cubic NaGe₃ in Pm3̄m, #221
functional: PET-OMAD-S (machine-learned potential)
heat of formation: 0.09 eV/atom

γ-TiAl in P4/mmm, -2.4% uniaxial strain along [110]
functional: r²SCAN
electrical resistivity at 300 K: 17.0 μΩ-cm
experiment: unstrained TiAl (phase not stated): resistivity 48.5 μΩ cm (fused sample)